Computed values

r2SCAN run on Ni2H (P-3m1) finished: largest spin moment within a sphere = 0.49 μB
r2SCAN+rVV10 run on C4H10N4Si (P21) finished: field gradient Vzz (Si) = 8.72 ×10²¹ V/m², field gradient's asymmetry (Si) = 0.02